{"formula": "WFe2Li4TeO12", "sg": "P1, No. 1", "xc": "r2SCAN+U", "electron effective mass along a direction 2° from [001] [m_0]": 1.4, "electron effective mass along a direction 5° from [110] [m_0]": 1.9}
{"formula": "C4H10BrNO", "sg": "P21/c, No. 14", "xc": "r2SCAN+rVV10", "electron effective mass along a direction 5° from [001] [m_0]": 0.67, "electron effective mass along b [m_0]": 0.98, "electron eff. mass (5° off the (100) normal) [m_0]": 7.5}
{"formula": "HgCu2SiTe2Se2", "sg": "Fmm2, No. 42", "xc": "r2SCAN+rVV10", "electron effective mass along b [m_0]": 0.089, "electron effective mass along a [m_0]": 0.15, "electron mass parallel to the c-axis [m_0]": 0.35}
{"formula": "Ga2CuO4", "sg": "I41/amd, No. 141", "xc": "DFT-r2SCAN", "effective mass of conduction electrons within the a–b plane [m_0]": 3.4, "electron mass parallel to the c-axis [m_0]": 3.1}
{"formula": "VAuS2", "sg": "P63/mmc, No. 194", "xc": "DFT-r2SCAN", "effective mass of conduction electrons within the a–b plane [m_0]": 0.71, "electron mass parallel to the c-axis [m_0]": 0.22}
{"formula": "VTa2Ba3O9", "sg": "P-3m1, No. 164", "xc": "r2SCAN+U", "effective mass of conduction electrons within the a–b plane [m_0]": 0.88, "electron mass parallel to the c-axis [m_0]": 1.6}
{"formula": "Sn3Li4S8", "sg": "R-3m, No. 166", "xc": "DFT-r2SCAN", "effective mass of conduction electrons within the a–b plane [m_0]": 0.43, "electron mass parallel to the c-axis [m_0]": 0.54}
{"formula": "C12H12O3", "sg": "P-1, No. 2", "xc": "r2SCAN+rVV10", "electron effective mass along a direction 13° from [111] [m_0]": 1.9, "electron effective mass along a direction 14° from [01−1] [m_0]": 4.8, "effective mass of electrons at an angle of 17° to the crystallographic a axis [m_0]": 12}
{"formula": "K4FrI5", "sg": "Immm, No. 71", "xc": "r2SCAN+rVV10", "electron effective mass along a [m_0]": 0.34, "electron effective mass along b [m_0]": 0.35, "electron mass parallel to the c-axis [m_0]": 0.37}
{"formula": "BaCoCm2O5", "sg": "Immm, No. 71", "xc": "r2SCAN+U", "electron mass parallel to the c-axis [m_0]": 0.69, "electron effective mass along b [m_0]": 1.1, "electron effective mass along a [m_0]": 1.2}
{"formula": "C8H24Cl4N2Pd", "sg": "P42/mnm, No. 136", "xc": "r2SCAN+rVV10", "effective mass of conduction electrons within the a–b plane [m_0]": 7.8, "electron mass parallel to the c-axis [m_0]": 3.1}
{"formula": "Li2MoSiN4", "sg": "I-4", "xc": "DFT-r2SCAN", "effective mass of conduction electrons within the a–b plane [m_0]": 1.1, "electron mass parallel to the c-axis [m_0]": 0.80}
{"formula": "TiRbCsTe3", "sg": "C2/m, No. 12", "xc": "r2SCAN+rVV10", "electron effective mass along b [m_0]": 1.1, "me* (15° from c*) [m_0]": 47}
{"formula": "GaBiSr2Te5", "sg": "Cmc21, No. 36", "xc": "r2SCAN+rVV10", "electron effective mass along a [m_0]": 0.12, "electron mass parallel to the c-axis [m_0]": 0.22, "electron effective mass along b [m_0]": 0.44}
{"formula": "LiTiF5", "sg": "Immm", "xc": "DFT-r2SCAN", "electron effective mass along a [m_0]": 1.6, "electron effective mass along b [m_0]": 11, "electron mass parallel to the c-axis [m_0]": 16}
{"formula": "Mg(BH4)2", "sg": "F222", "xc": "DFT-r2SCAN", "electron mass parallel to the c-axis [m_0]": 0.78, "electron effective mass along b [m_0]": 0.78, "electron effective mass along a [m_0]": 0.83}